{"compound": "SmPdGa", "space_group": "Pnma", "method": "r2SCAN meta-GGA", "elastic shear modulus [GPa]": 23, "modulus of elasticity [GPa]": 63}